DFT results

DFT-PBE run on Al3PSb2 in P3m1 finished: theoretical smallest direct gap = 0.240 eV
DFT (r2SCAN) run on ordered Hf0.5Ti0.5O2 in I-4m2, uniaxially strained by +1% along [001] finished: theoretical band gap = 2.73 eV; vs measured: Hf0.5Ti0.5O2 (orthorhombic, Pbcn): optical gap 3.42 eV (film, annealed, indirect allowed transition, XPS Hf:Ti 0.38:0.62, optical absorption)